DFT results

Compound  Case  Method  Energy of substitution [eV]
stannite CdCu2GeTe4  gold incorporated on the copper sublattice (Au_Cu), 1 in 8  GGA-PBEsol  0.26